{"compound": "GeO₈TiZr₂", "space_group": "Imm2, orthorhombic", "method": "HISS", "theoretical band gap [eV]": 4.63}
{"compound": "SrGe2As2", "system": "neutral As vacancy in a sheet, 35-atom cell", "method": "DFT (PBEsol)", "remark": "doubtful", "workfunction [eV]": 4.27}
{"compound": "SrRuIrSi2", "space_group": "I-4m2", "system": "(100) surface, 8.3 Å film", "method": "hybrid DFT (HSE06)", "remark": "doubtful: it includes the strain energy of another functional's geometry", "E_surf [J m⁻²]": 1.92}
{"compound": "hexagonal GaTe", "system": "Co incorporated on the Te sublattice, 1 in 16", "method": "r2SCAN+rVV10", "theoretical HOMO-LUMO gap [eV]": 0.000}